Computed values

Formula; Space group; System; Theory; Remark; Result; experiment
trigonal Pt₃SeTe₅; P31m, no. 157; -; revTPSS; -; electronic density of states near the Fermi level (within about 0.4 eV) 0.371 states/eV per atom; -
Ta₃CSe₃; -; neutral Va_C in a sheet, supercell size: 28 atoms; BEEF-vdW; -; E_vac − E_F 5.08 eV; -
cubic lithium magnesium platinum antimonide LiMgPtSb(1 1 0); F4̄3m, no. 216; t_film = 6.9 Å; DFT (PBEsol); -; E_surf 0.63 J m-2; -
Pb4SSe2Te; R3m; Na substituting for Pb (next to 3 Se and 3 Te), 1 in 16; hybrid DFT (HSE06); doubtful: it includes the strain energy of another functional's geometry; substitution energy E_sub -0.30 eV; -
monoclinic cobalt trichloride; C2/m, no. 12; Ir_Co, 1 out of 8; DFT (PBEsol); doubtful: it includes the strain energy of another functional's geometry; substitution energy E_sub 0.63 eV; -
monoclinic hafnium zirconium titanium sulfide Hf₂Zr₂TiS₁₀; Cm, no. 8; -; HSE06+D3(BJ); -; "calculated widest band gap in the vicinity of the Fermi level 1.392 eV; calculated HOMO-LUMO gap 1.392 eV"; -
cubic rhodium platinum silicide RhPtSi; F4̄3m, no. 216; Al_Pt, 1 out of 8; MS-B86bl; -; electronic density of states near the Fermi level (within about 0.4 eV) 0.246 states/eV per atom; -
trigonal barium nickel fluoride Ba₂NiF₆(0001); P3̄m1, no. 164; t_film = 9.0 Å; hybrid DFT (HSE06); -; maximum spin magnetic moment on a single atom 1.778 μB; -
Y8Si3Ge5O28; P1; -; DFT (PBEsol); -; "VRH shear modulus G 59.78 GPa; isotropic Young's modulus in the Voigt–Reuss–Hill (VRH) scheme 157.9 GPa; ω_max(Γ) of the simulation cell 956.0 cm-1; mixing energy relative to Y₂Ge₂O₇ and Y₂Si₂O₇ in the P43212 structure 2.040 meV atom⁻¹; ν_H 0.320; longitudinal sound velocity v_l (polycrystalline) 6.869 km/s"; -
orthorhombic Ca₄Cu₃Al intermetallic; Pmm2, no. 25; Pt_Cu (site 1 of 3), 1 out of 12; DFT (PBEsol); -; substitution energy E_sub -1.80 eV; -
AuInBi; P3m1; neutral Bi-on-In antisite (site 3 of 3), 36-atom cell; DFT (r2SCAN); -; electronic density of states near the Fermi level (within about 0.4 eV) 0.381 states/eV per atom; -
GeO2; Pnma; -; hybrid DFT (HSE06); -; "a 5.150 angstrom; lattice constant b 3.738 angstrom; c 8.011 angstrom; crystal density 4.506 g/cm^3; average nearest-neighbor distance ⟨d_NN⟩ 1.767 angstrom; shortest interatomic distance 1.736 angstrom"; GeO2 (α): density = 6.239 g/cm³